Calculated properties

[RPBE//rev-vdW-DF2] H transfer from adsorbed H2O2 to the surface, leaving adsorbed OOH, on Ir(111) already bearing 1.9 MeCp ligands per square nanometer, 1.61 nm² cell (remark: an adsorbed state may be short-lived): reverse activation barrier from the separately adsorbed products = 0.56 eV